Simulation summary

Cu1 Ni1 Y1 Zn1 (space group R3m), +2% uniaxial strain along [11-20], other dimensions held by PBEsol => density of states within about 0.2 eV of the Fermi energy 0.565 states/eV per atom, average Fermi velocity 5.115 10⁵ m/s, elastic strain energy 3.433 meV/atom, uniaxial normal stress (compression negative) 3.348 GPa
Ru5Pt3 (space group C2/m), on the lattice of Fe5Pt3 by PBEsol => density of states within about 0.2 eV of the Fermi energy 1.021 states/eV per atom
Cu1 In5 Ni2 (space group Imm2), at 12 GPa by HSE06 => density of states within about 0.2 eV of the Fermi energy 0.283 states/eV per atom
Pt5Ag3 (space group Amm2), +1% biaxial strain in the (001) plane by PBEsol => density of states within about 0.2 eV of the Fermi energy 0.815 states/eV per atom, elastic strain energy 3.244 meV/atom, ⟨σ_∥⟩ (tension positive) 3.277 GPa
Co2 Cu1 O4 Pt1 (space group P2/m) by PBEsol => density of states within about 0.2 eV of the Fermi energy 0.323 states/eV per atom
PtNi7 (space group P-6m2) by r2SCAN => density of states within about 0.2 eV of the Fermi energy 1.415 states/eV per atom, spin polarisation of the electronic states near the Fermi level -78.70 %, maximum local spin moment 0.822 Bohr magnetons
Ir2 Mg1 Sn2 (space group P4/nmm) by r2SCAN (remark: doubtful) => density of states within about 0.2 eV of the Fermi energy 0.293 states/eV per atom
Ti3Pd5 (space group P4/mmm) by r2SCAN => density of states within about 0.2 eV of the Fermi energy 0.618 states/eV per atom, isotropic shear modulus μ (Hill approximation) 47.80 GPa, VRH-averaged elastic modulus E 131.6 GPa, C11 210.1 GPa, C12 186.4 GPa, C13 133.2 GPa
Ru7Pt (space group P-6m2) by r2SCAN+rVV10 => density of states within about 0.2 eV of the Fermi energy 0.833 states/eV per atom
carbon diselenide (CSe2) (space group P-3m1) by TPSS => density of states within about 0.2 eV of the Fermi energy 0.600 states/eV per atom, average Fermi velocity 6.012 10⁵ m/s
LaZn4 (space group Cmcm), +3.6% shear strain between [001] and [100] by PBEsol => density of states within about 0.2 eV of the Fermi energy 0.616 states/eV per atom, elastic strain energy 3.895 meV/atom, tangential stress 1.794 GPa
Br3 Cs1 Hg1 (space group Pm-3m) by optB88-vdW => density of states within about 0.2 eV of the Fermi energy 0.170 states/eV per atom